ordered Sn₀.₂₅Ge₀.₃₇₅Si₀.₃₇₅ (space group Cm), +2% uniaxial deformation along [100] / GFN1-xTB (tight binding) / E_strain: 3.138 meV atom⁻¹ / σ_uniaxial (tensile > 0): 1.956 GPa